formula & system & functional & remark & initial-state contribution to the O 1s binding energy shift from the average over O atoms in the defect-free film [eV] & defect-induced initial-state shift in the O 1s binding energy of the same atom [eV] \\
\hline
a-InGaZnO4 & O atom (bonded to 1 In, 1 Ga and 1 Zn; 3.98 Å from the defect) at an O vacancy holding one H (charge -1; as H on metal; the missing O was bonded to 2 In and 1 Zn; nearest metals In at 2.0 Å, In at 2.1 Å, Zn at 2.4 Å, Ga at 2.8 Å and Ga at 2.9 Å) & r²SCAN & not checked against measurements; a learned potential made the glass; metals trap two of the electrons, and in HSE06 such forms are almost never as stable as charge +1; without the cell's charged background, about 0.2 eV higher per unit of positive charge; with the core hole its sign may differ & -0.86 & 0.03 \\